DFT (PBEsol) run on Σ11 (554)/(-1-18)[1-10] asymmetric tilt grain boundary in bcc Mo (remark: not checked against measurements) finished: work of separation = 4.84 J/m²
DFT (PBEsol) run on (32-52) twin boundary in hcp hafnium (remark: not checked against measurements; a lower structure may exist; the work of separation may be too high; may not be converged; may depend on the cell's size; the boundary is a wide layer) finished: work of separation = 3.46 J/m²
DFT (PBEsol) run on the (21-34) twin boundary in hcp Ru (remark: not checked against measurements) finished: work of separation = 5.24 J/m²
DFT (PBEsol) run on the Σ57 (558)[1-10] symmetric tilt grain boundary in bcc W (remark: not checked against measurements) finished: work of separation = 5.66 J/m²
RPBE run on the Σ11 (332)[1-10] symmetric tilt grain boundary in fcc Al (remark: not checked against measurements) finished: work of separation = 1.22 J/m²
r2SCAN meta-GGA run on [1-10]-axis Σ3 (55-4)/(-1-18) asymmetric tilt CSL boundary in Nb (bcc) (remark: not checked against measurements) finished: work of separation = 4.46 J/m²
r2SCAN meta-GGA run on Σ83 (119)[1-10] symmetric tilt grain boundary in rock-salt ZrN (remark: not checked against measurements; the cut leaves faces that lie above the crystal's plain ones) finished: work of separation = 1.56 J/m²
DFT (PBEsol) run on the (22-41)[1-100] symmetric tilt grain boundary in hcp Zr (remark: not checked against measurements; may depend on the cell's size; the boundary is a wide layer) finished: work of separation = 3.26 J/m²
DFT (PBEsol) run on fcc rhodium (111) junction containing 7.1 fluorine atoms per square nanometre at the interface, stack order bottom → top, close-packed atomic rows parallel, both electrodes aligned (remark: the same calculation in r2SCAN missed its lab check; an idealized interface) finished: work of separation (at the weakest cut) = 2.48 J/m²
r2SCAN meta-GGA run on Σ61 (650)[001] symmetric tilt grain boundary in fcc Cu (remark: not checked against measurements; a lower structure may exist; may depend on the cell's size) finished: work of separation = 3.31 J/m²
RPBE run on O at 8 atoms per nm² sandwiched by CsCl-type RhAl(110) on either side, written bottom/top, parallel close-packed rows (remark: the same calculation in r2SCAN missed its lab check; an idealized interface; the parted faces rebuild; a lower structure may exist) finished: work of separation (at the weakest cut) = 1.61 J/m²
r2SCAN meta-GGA run on the (11-25) twin boundary in WC-type WC (remark: not checked against measurements) finished: work of separation = 5.22 J/m²
RPBE run on [1-210]-tilt (20-25) symmetric grain boundary in hexagonal close-packed osmium (remark: not checked against measurements; a lower structure may exist; the cut leaves faces that lie above the crystal's plain ones; may depend on the cell's size) finished: work of separation = 5.35 J/m²
r2SCAN meta-GGA run on Σ13 (320)[001] symmetric tilt grain boundary in rutile TiO2 (remark: not checked against measurements; may depend on the cell's size) finished: work of separation = 0.60 J/m²
r2SCAN meta-GGA run on Σ7 (321)[-111] symmetric tilt grain boundary in L12 Al3Sc (remark: not checked against measurements) finished: work of separation = 2.06 J/m²
RPBE run on Σ9 (114)[1-10] symmetric tilt grain boundary in bcc Fe (remark: not checked against measurements) finished: work of separation = 3.19 J/m²
DFT (PBEsol) run on the Σ3 (11-1)/(-1-15)[1-10] asymmetric tilt grain boundary in rock-salt MgO (remark: not checked against measurements) finished: work of separation = 1.95 J/m²
DFT (PBEsol) run on (32-51) twin in TaN (WC prototype) (remark: not checked against measurements) finished: work of separation = 4.01 J/m²
RPBE run on (102) twin interface in TiSi2 (C54 structure), a < b < c (remark: not checked against measurements; the work of separation may be too high; may not be converged) finished: work of separation = 2.59 J/m²
DFT (PBEsol) run on the Σ11 (113)[1-10] symmetric tilt grain boundary in rock-salt TiN (remark: not checked against measurements) finished: work of separation = 2.70 J/m²
RPBE run on Σ25(430)[001] symmetric tilt GB in fcc Au (remark: not checked against measurements; may depend on the cell's size) finished: work of separation = 1.09 J/m²
r2SCAN meta-GGA run on the Σ3 (552)/(112)[1-10] asymmetric tilt grain boundary in CsCl-type RuAl (remark: not checked against measurements) finished: work of separation = 3.96 J/m²
RPBE run on Σ27 (115)[1-10] symmetric tilt grain boundary in fluorite CoSi2 (remark: not checked against measurements; may include another fault beside the boundary; a lower structure may exist) finished: work of separation = 3.08 J/m²
r2SCAN meta-GGA run on fcc iridium (001) junction containing 6.8 nitrogen atoms per square nanometre at the interface, written bottom/top, parallel close-packed rows (remark: this method missed its lab check; an idealized interface) finished: work of separation (at the weakest cut) = 3.69 J/m²